[RPBE//rev-vdW-DF2] SiH2I2* → SiH2I* + I* step on a CoSi(100) slab with Co/Si termination and 2.6 acac per nm² already adsorbed, 1.56 nm² cell, acac: acetylacetonate (remark: the clean surface's cell may differ in width): energy of the transition state less that on the clean surface, both relative to the gas = 1.54 eV
[RPBE//rev-vdW-DF2] reaction Mo(CH2CHCH2)Cp(CO)2* → Mo(CH2CHCH2)Cp(CO)* + CO* on Mo(321) precovered with 6.6 CO per nm², surface cell area 1.67 nm² (remark: the saddle has no imaginary mode on a rigid slab; the clean surface was searched harder than the layer; the saddle is mainly another motion than the bond's breaking): energy of the transition state less that on the clean surface, both relative to the gas = 1.57 eV
[rev-vdW-DF2] reaction Ru(dmpd)2* + H* → Ru(dmpd)* + Hdmpd* on Ru(0001) precovered with 5.0 H per nm², 1.59 nm² cell, Hdmpd: 2,4-dimethyl-1,3-pentadiene, dmpd: 2,4-dimethylpentadienyl (remark: this method missed its lab check on clean surfaces' barriers; the search may have missed a lower arrangement of the layer; the clean surface's value is doubtful; the clean surface was searched harder than the layer; only an estimate, as no saddle converged; the clean surface's cell may differ in width): energy of the transition state less that on the clean surface, both relative to the gas = 0.25 eV
[r2SCAN+rVV10//rev-vdW-DF2] reaction Ni(CH2CHCH2)(Cp)* → Ni(CH2CCH2)(Cp)* + H* on Ni-terminated δ-Ni2Si(100) (axes b < a < c) precovered with 7.6 H per nm², surface cell area 1.05 nm² (remark: the same calculation in rev-vdW-DF2 missed its lab check on clean surfaces' barriers; the surface itself rearranges; the layer rearranges into a higher form than its reference, and a lower one may exist; only an estimate, as no saddle converged; it binds differently on the clean surface): energy of the transition state less that on the clean surface, both relative to the gas = 0.80 eV
[rev-vdW-DF2] the reaction Ir(cod)(Cp)* → Ir(cyclo[CCHCHCHCH])(cod)* + H* on Ir(111) precovered with 1.2 (Cp) per nm², 1.61 nm² cell, cod: 1,5-cyclooctadiene (remark: this method missed its lab check on clean surfaces' barriers; it binds differently on the clean surface): energy of the transition state less that on the clean surface, both relative to the gas = 0.41 eV
[optB88-vdW//rev-vdW-DF2] CH3OH* → CH3O* + H* on Cp-precovered Rh(211) (1.7 Cp/nm²), surface cell area 1.78 nm² (remark: the same calculation in rev-vdW-DF2 missed its lab check on clean surfaces' barriers; the search may have missed a lower arrangement of the layer; the clean surface's cell may differ in width): energy of the transition state less that on the clean surface, both relative to the gas = 0.14 eV
[r2SCAN+rVV10//rev-vdW-DF2] the reaction Ni(iPr-amd)2* → Ni(CH3CH(CH3)NC(CH2)NCH(CH3)CH3)(iPr-amd)* + H* on Ni/Si-terminated NiSi(111) precovered with 3.9 Cl per nm², 1.54 nm² cell, iPr-amd: N,N'-diisopropylacetamidinate (remark: the same calculation in rev-vdW-DF2 missed its lab check on clean surfaces' barriers; the saddle has no imaginary mode on a rigid slab; the surface itself rearranges; the layer rearranges into a higher form than its reference, and a lower one may exist; the search may have missed a lower arrangement of the layer; the clean surface was searched harder than the layer; it binds differently on the clean surface): energy of the transition state less that on the clean surface, both relative to the gas = 1.57 eV
[r2SCAN+rVV10//rev-vdW-DF2] dissociation of adsorbed SiCl4 into adsorbed SiCl3 and Cl on the O-covered, Si-terminated Mo3Si(110) surface (8.9 O nm⁻²), surface cell area 1.35 nm² (remark: the same calculation in rev-vdW-DF2 missed its lab check on clean surfaces' barriers; the layer has a lower arrangement that the search missed; the layer rearranges into a higher form than its reference, and a lower one may exist; the clean surface's value is doubtful): energy of the transition state less that on the clean surface, both relative to the gas = 0.92 eV
[RPBE//rev-vdW-DF2] reaction Si2H6* → SiH3SiH2* + H* on Si-terminated tetragonal MoSi2(112) precovered with 3.6 (Cp) per nm², surface cell area 1.65 nm² (remark: the layer rearranges into a higher form than its reference, and a lower one may exist; the search may have missed a lower arrangement of the layer; the clean surface's cell may differ in width; it binds differently on the clean surface): energy of the transition state less that on the clean surface, both relative to the gas = 1.15 eV